amorphous In-Ga-Zn-O (In:Ga:Zn = 2:3:1), O atom (bonded to 4 In; 2.88 Å from the defect) at an O vacancy holding one H (charge +1; as H on metal; the missing O was bonded to 2 In, 1 Ga and 1 Zn; nearest metals Ga at 1.8 Å, In at 2.1 Å, Zn at 2.5 Å, In at 2.5 Å and In at 3.6 Å)
functional: DFT-r2SCAN
remark: such values missed their lab check; a learned potential made the glass
¹⁷O C_Q: -2.32 MHz
quadrupolar asymmetry parameter η$_{Q}$: 0.73

adsorbate-free Si(100) reconstructed p(2×2) with buckled dimers, reaction HfCp(NMe2)3 → Hf(C5H5)(NMe2)2* + NMe2* (dissociative adsorption), 1.18 nm² cell
functional: r2SCAN+rVV10
ΔE$_{ZPE}$ of the product state, referenced to the separated reactants: 0.06 eV

monoclinic (P21/c) HfO2 with Y on 6.25% of the cation sites, compensating vacancies on 1.56% of the O sites and uncompensated vacancies on 1.56% of the O sites, stress-free, one quasi-random Hf30Y2O62 cell
functional: DFT-PBEsol
remark: not checked against measurements
min(a$_{pc}$, b$_{pc}$, c$_{pc}$): 5.113 Å
second-longest pseudocubic lattice parameter: 5.189 Å
length of the longest pseudocubic cell edge: 5.280 Å

the aqueous cleavage of the Si-Si bond of SiHF-Si on an edge of a ten-atom cage cut from silicon and capped with H, as on a (100) face (a cluster model of silicon) by HF, 3 further explicit waters, etchant at 1 mol/L, associative path
functional: ωB97M-V/SMD//B3LYP-D4
remark: this method missed its lab check; B3LYP-D4 and ωB97M-V disagree, so the saddle may be misplaced
gas-phase electronic energy component of the Gibbs free energy of activation at 25 °C: 107.9 kJ/mol
ΔΔG‡_solv (continuum model, 25 °C): -92.4 kJ/mol
zero-point vibrational energy (ZPVE) contribution to the Gibbs energy of activation at 25 °C: 5.9 kJ/mol
finite-temperature enthalpy correction to the Gibbs free energy barrier (without ZPVE) at 25 °C: 1.8 kJ/mol
entropy term (-TΔS) of the free energy barrier at 25 °C: 48.5 kJ/mol

reaction [Sn(HO$_{2}$)$_{2}$(OH)$_{4}$]²⁻ + H$_{2}$O$_{2}$ ⇌ [Sn(HO$_{2}$)$_{3}$(OH)$_{3}$]²⁻ + H$_{2}$O in aqueous solution, ligand, in any protonation state: peroxide
functional: ωB97M-V/SMD//B3LYP-D4 with no outer waters
remark: not checked against measurements, and ωB97M-V/SMD's mean absolute error on binding constants is 8.1 log units
base-10 logarithm of the equilibrium constant at 25 °C: 0.3
ΔG°_rxn(25 °C): -1.6 kJ/mol

a 4-atom W cluster on Al(111), lowest heaped or upright form
functional: r2SCAN+rVV10
d$_{min}$(W-W) in the cluster: 2.35 Å
minimum distance to surface Al atoms: 2.52 Å
Σm_Hirshfeld over the cluster atoms (spin only): 0.0 μB
E$_{adh}$ (vs. isolated cluster at its as-adsorbed geometry, positive if bound): 9.12 eV

elementary step BH$_{2}$OH* + * → BH$_{2}$* + OH* on Mo(110)
functional: rev-vdW-DF2
remark: this method missed its lab check
forward barrier E$_{a}$,fwd, referenced to the adsorbed reactant: 0.72 eV
transition-state energy referenced to the vapor-phase reactant: -1.46 eV

copper at the coincidence-lattice interface between the (110) face of Mo and the (001) face of TiN, one solute atom per 0.84 nm², matched at 12:10 surface cells, rotated by 26.2°, TiN strained by -1.9% and -4.1%
functional: DFT-r2SCAN
remark: not checked against measurements; an idealized interface, with no sites tried inside the TiN; the fracture surfaces are metastable
E$_{seg}$^FS, solute from a bulk substitutional site in Mo to the Mo fracture surface (negative = binding): -2.18 eV

gas-phase reaction Al(CH3CH(CH3)O)Cl2 → AlCl2 + CH3CH(CH3)O
functional: ωB97M(2)//PBE0-D3(BJ)
remark: not checked against measurements
ΔH_298K of reaction: 477.8 kJ/mol

amorphous In-Ga-Zn-O (In:Ga:Zn = 1:1:4), O atom (bonded to 1 In and 3 Zn at 1.95 to 2.12 Å), defect-free, quenched sample 4
functional: HSE06 on r2SCAN geometries
remark: such values missed their lab check; a learned potential made the glass
¹⁷O C_Q: 1.32 MHz

gas-phase dissociation SeCl(SMe)⁺ → SeCl + SMe⁺
functional: ωB97M-V//ωB97X-D3(BJ)
remark: not checked against measurements
ΔE$_{diss}$(0 K): 2.99 eV

amorphous SiO2 with 4.1 OH per nm², reaction O-[C8H11O2Si]* + MoO2Cl2 → O-MoOCl2(O[C8H11O2Si])* at a full inhibitor layer of trimethoxy(phenyl)silane (bound by SiPh(OMe)3 + H* → SiC8H11O2* + CH4O; 2.1 per nm²), 1.45 nm² cell, gas at 10 Pa
functional: transition-state theory on optB88-vdW//r2SCAN+rVV10
remark: not checked against measurements; one patch of a glass that a learned potential made; the product can fall back, so it assumes a further step that takes 1 s; the slab has a lower form; with estimated vibrations
common logarithm of the net per-site reaction rate in s⁻¹ at 250 °C, competition from other reactions ignored: -7.2
common logarithm of the net per-site reaction rate in s⁻¹ at 400 °C, competition from other reactions ignored: -8.0
common logarithm of the net per-site reaction rate in s⁻¹ at 550 °C, competition from other reactions ignored: -9.1